DFT results

r2SCAN+rVV10 gives triclinic C7H8MnN4O3 [P-1] a computed VBM–CBM gap of 2.1 eV.

r²SCAN predicts that orthorhombic GaTaZr [Ima2] has a computed VBM–CBM gap of 0.0 eV.

r²SCAN gives orthorhombic NiHfSc2 [Cmcm] a computed VBM–CBM gap of 0.0 eV.

HSE06 gives monoclinic MnCuNa2F8 [C2/m] a computed VBM–CBM gap of 4.3 eV.

r²SCAN gives Rb3LiZn2F9 [P-3m1] a computed VBM–CBM gap of 0.0 eV.

HSE06 predicts that monoclinic Cr2AlNa3S6 [C2/m] has a computed VBM–CBM gap of 2.6 eV.

HSE06 predicts that rhombohedral FeMgBi2O6 [R3] has a computed VBM–CBM gap of 1.1 eV.

HSE06 predicts that AgAuSe [Cc] has a computed VBM–CBM gap of 1.8 eV.

r²SCAN gives trigonal CrCm6Si2S14 [P3] a computed VBM–CBM gap of 0.5 eV.

r²SCAN predicts that hexagonal ZnCu2La [P6_3/mmc] has a computed VBM–CBM gap of 0.0 eV.

r²SCAN predicts that cubic PaScBa2O6 [Fm-3m] has a computed VBM–CBM gap of 3.8 eV.

HSE06 predicts that tetragonal Ni7GeSi2 [I4/mmm] has a computed VBM–CBM gap of 0.0 eV.

HSE06 predicts that triclinic ThCr2CsO8 [P-1] has a computed VBM–CBM gap of 2.0 eV.

HSE06 predicts that orthorhombic AmBr3 [Cmcm] has a computed VBM–CBM gap of 1.8 eV.

GW (G₀W₀@r2SCAN) gives orthorhombic NiLa4LiO8 [Cmmm] a computed VBM–CBM gap of 2.9 eV.

HSE06 gives hexagonal TlLiSeO4 [P6_3] a computed VBM–CBM gap of 5.4 eV.

HSE06 gives monoclinic Zr2NpNa3S6 [C2/m] a computed VBM–CBM gap of 0.0 eV.

HSE06 predicts that TbPaGe2O8 [I-4m2] (remark: 4f levels left out) has a computed VBM–CBM gap of 5.0 eV.

r2SCAN+rVV10 gives monoclinic Ce4C2IBr4 [C2/m] a computed VBM–CBM gap of 0.0 eV.

HSE06 gives trigonal IrPtBaO6 [P312] a computed VBM–CBM gap of 1.3 eV.

HSE06 predicts that trigonal Fe2SrBa3O9 [P-3m1] has a computed VBM–CBM gap of 1.5 eV.

r²SCAN predicts that tetragonal Mg2Sr3 [P4/mbm] has a computed VBM–CBM gap of 0.0 eV.

HSE06 predicts that orthorhombic LiNaGe4O9 [Pca2_1] has a computed VBM–CBM gap of 4.8 eV.

HSE06 gives tetragonal Cu2BiLiF8 [I422] a computed VBM–CBM gap of 4.8 eV.